At the ωB97M-V//ωB97X-D3(BJ) level, the initial complex of Ta(CH3)3Cl2 with GeH4 on the gas-phase ligand-exchange pathway to TaH(CH3)2Cl2 + GeH3CH3 (spin multiplicity 1) (remark: not checked against measurements) shows a H − H(separated reactants) at 298 K of -6.3 kJ/mol. At the rev-vdW-DF2 level, Cl loss from SiH3Cl* to give SiH3* and Cl* on the Si-terminated (111) facet of NiSi2 already carrying 15.6 Ni adatoms per nm² (surface cell area 1.15 nm²) (remark: this method missed its lab check on clean surfaces' barriers) shows an energy barrier for the surface reaction from the adsorbed initial state of 0.33 eV, a reverse activation barrier from the separately adsorbed products of 0.50 eV and a transition-state energy relative to the gas-phase reactant of -1.47 eV. At the r2SCAN with semicore states level, an O atom (bonded to 1 In and 3 Zn at 2.00 to 2.05 Å) in a-InGaZnO (In:Ga:Zn = 1:1:4) (defect-free, melt-quenched sample 5) (remark: such values missed their lab check; a learned potential made the glass; the sign means little, as η is near 1) shows a ¹⁷O C_Q of -3.16 MHz. At the r2SCAN meta-GGA level, an O atom (bonded to 2 In and 2 Ga; 3.74 Å from the defect) at an O vacancy (charge +2; the missing O was bonded to 3 In and 1 Ga; nearest metals In at 2.3 Å, In at 2.3 Å, Ga at 2.5 Å, In at 2.9 Å and Ga at 3.6 Å) in amorphous In-Ga-O with In:Ga = 1:2 (remark: such values missed their lab check; a learned potential made the glass; includes a lasting rearrangement of the glass) shows a ¹⁷O C_Q of 3.44 MHz and an EFG asymmetry parameter η of 0.78. According to optB88-vdW//rev-vdW-DF2, adsorbed SiCl4 on Si-terminated Mo3Si(110) carrying 8.9 pre-adsorbed C per nm² (surface cell area 1.35 nm²) (remark: the same calculation in rev-vdW-DF2 missed its lab check on clean surfaces; the surface itself rearranges; may include a further rebuilding of the surface) has a surface binding energy of the adsorbate, Eb (negative if bound) of -0.57 eV and a ΔE_ads relative to the clean surface (positive = weaker adsorption) of -0.03 eV. At the rev-vdW-DF2 level, the Si/Pt(111) penetration TS (2.1 Si atoms per nm², between the lowest-energy surface and subsurface (depth ≤ 2.15 Å) sites) (remark: the saddle leads to a state with a displaced host atom) shows a Δr_max (host atoms) of 1.67 angstrom and an elastic strain energy stored in the host lattice of 2.63 eV. At the r2SCAN on r2SCAN+rVV10 geometries level, a C atom (in C2H9N2Si; bonded to 3 H and N; one of 2 alike) of the adsorbed product of the step O-SiH(NMe2)2* + NH3 → O-SiH(NH2)(NMe2)* + HNMe2 (earlier: SiH(NMe2)3 binds at O-H and loses NMe2 as HNMe2) on α-cristobalite SiO2(101) with 4.9 single silanols per nm² (coverage 0.61 per nm²) (remark: the product may have lower forms) shows a Bader charge on C in the ground state of 0.31 e, a Bader charge of C with the core hole (hole charge included) of -0.76 e, an increase in the adsorbate's Bader electron population with the core hole (an overestimate of the charge transfer) of 0.09 and a spread of the C 1s initial-state shifts across like atoms (highest minus lowest) of 0.25 eV. According to HISS, Cl on O's site in amorphous InGaZnO4 of low density (4.75 g/cm³) (at an O site originally bonded to Zn at 2.06 Å, In at 2.07 Å, In at 2.09 Å) (remark: a learned potential made the glass; not checked against measurements; one site in one model; includes a lasting rearrangement of the glass) has a Fermi level, counted upwards from the conduction band minimum, at which the ion takes two electrons and parts into a neutral O vacancy and a distant ion (charge +1) of -1.00 eV.